| compound | case | functional | remark | result |
|---|---|---|---|---|
| amorphous Ga-Zn oxide (Ga:Zn = 1:5) | O atom (of a hydroxyl; neighbours Zn at 2.06 Å (which has 4 O), Zn at 2.14 Å (5 O), Ga at 2.15 Å (5 O); H at 0.970 Å; 0.97 Å from the defect) at interstitial H (charge +1; as a hydroxyl; nearest metals Zn at 2.5 Å, Zn at 2.5 Å, Ga at 2.7 Å, Zn at 2.9 Å and Zn at 3.3 Å), 1 eV broadening, energy scale calibrated to ZnO's measured peak | LAK with a full core hole on r²SCAN geometries | not checked against measurements; a learned potential made the glass | X-ray absorption cross-section σ at O K-edge peak 1 of 2 1.27 Mb; O K-edge XAS intensity at the top of peak 2 of 2 (as a cross section) 0.79 Mb |
| a-InGaZnO4 cooled at a rate of 270 × 10¹² K/s | O atom (of a hydroxyl; neighbours Ga at 1.93 Å (which has 4 O), Zn at 2.00 Å (4 O), Ga at 2.29 Å (5 O); H at 0.968 Å; 0.97 Å from the defect) at interstitial H (charge +1; as a hydroxyl; nearest metals Ga at 2.5 Å, Zn at 2.5 Å, Ga at 2.7 Å, Ga at 3.4 Å and In at 3.4 Å), 1 eV broadening, energy scale calibrated to ZnO's measured peak | r²SCAN with a full core hole | not checked against measurements; a learned potential made the glass | X-ray absorption cross-section σ at O K-edge peak 1 of 3 1.48 Mb; O K-edge XAS intensity at the top of peak 2 of 3 (as a cross section) 0.69 Mb; O K-edge XANES intensity at the top of peak 3 of 3 (as a cross section) 0.39 Mb |
| amorphous mixed oxide of indium, gallium and zinc in the atomic proportions 3:1:1 | mean spectrum of 8 random O atoms, defect-free, quenched sample 8, 1 eV broadening, energy scale calibrated to ZnO's measured peak | LAK with a full core hole on r²SCAN geometries | not checked against measurements; a learned potential made the glass | oxygen K-shell absorption cross-section σ at the spectrum's only peak 0.91 Mb |
| amorphous In-Zn oxide (In:Zn = 2:1) | O atom (neighbours Zn at 2.05 Å (which has 5 O), In at 2.09 Å (6 O), Zn at 2.10 Å (5 O), In at 2.13 Å (6 O)), defect-free, quenched sample 1, 1 eV broadening, energy scale calibrated to ZnO's measured peak | r²SCAN with a full core hole | not checked against measurements; a learned potential made the glass | X-ray absorption cross-section σ at O K-edge peak 1 of 3 1.04 Mb; O K-edge XAS intensity at the top of peak 2 of 3 (as a cross section) 0.81 Mb; O K-edge XANES intensity at the top of peak 3 of 3 (as a cross section) 0.70 Mb |
| amorphous mixed oxide of indium, gallium and zinc in the atomic proportions 2:3:1 | O atom (of a hydroxyl; neighbours Zn at 1.97 Å (which has 4 O), In at 2.14 Å (5 O), In at 2.55 Å (6 O); H at 0.974 Å; 0.97 Å from the defect) at interstitial H (charge +1; as a hydroxyl; nearest metals Zn at 2.3 Å, Ga at 2.6 Å, In at 2.6 Å, In at 2.7 Å and Ga at 2.9 Å), 1 eV broadening, energy scale calibrated to ZnO's measured peak | r²SCAN with a full core hole | not checked against measurements; a learned potential made the glass | X-ray absorption cross-section σ at O K-edge peak 1 of 4 1.16 Mb; O K-edge XAS intensity at the top of peak 2 of 4 (as a cross section) 1.17 Mb; O K-edge XANES intensity at the top of peak 3 of 4 (as a cross section) 0.51 Mb; σ_peak (O K-edge, peak 4 of 4) 0.49 Mb |
| amorphous ternary oxide containing indium and zinc in a mole ratio of 1 to 2 | O atom (neighbours In at 2.09 Å (which has 5 O), In at 2.22 Å (6 O), In at 2.29 Å (6 O), In at 2.31 Å (6 O)), defect-free, quenched sample 6, 1 eV broadening, energy scale calibrated to ZnO's measured peak | r²SCAN with half a core hole | not checked against measurements; a learned potential made the glass | X-ray absorption cross-section σ at O K-edge peak 1 of 2 1.26 Mb; O K-edge XAS intensity at the top of peak 2 of 2 (as a cross section) 1.05 Mb |
| amorphous Ga-Zn oxide (Ga:Zn = 2:1) | O atom (neighbours Ga at 1.90 Å (which has 5 O), Zn at 1.90 Å (4 O), Zn at 1.95 Å (4 O)), defect-free, quenched sample 2, 1 eV broadening, energy scale calibrated to ZnO's measured peak | r²SCAN with a full core hole | not checked against measurements; a learned potential made the glass | X-ray absorption cross-section σ at O K-edge peak 1 of 3 1.08 Mb; O K-edge XAS intensity at the top of peak 2 of 3 (as a cross section) 0.78 Mb; O K-edge XANES intensity at the top of peak 3 of 3 (as a cross section) 0.38 Mb |
| amorphous mixed oxide of indium, gallium and zinc in the atomic proportions 3:2:1 | O atom (neighbours In at 2.04 Å (which has 6 O), In at 2.07 Å (5 O), In at 2.12 Å (6 O); 2.58 Å from the defect) at an O vacancy (charge 0; the missing O was bonded to 3 In and 1 Ga; nearest metals Ga at 1.6 Å, In at 2.0 Å, In at 2.6 Å, In at 2.6 Å and In at 3.6 Å), 1 eV broadening, energy scale calibrated to ZnO's measured peak | r²SCAN with half a core hole | not checked against measurements; a learned potential made the glass | X-ray absorption cross-section σ at O K-edge peak 1 of 3 1.13 Mb; O K-edge XAS intensity at the top of peak 2 of 3 (as a cross section) 0.58 Mb; O K-edge XANES intensity at the top of peak 3 of 3 (as a cross section) 1.07 Mb |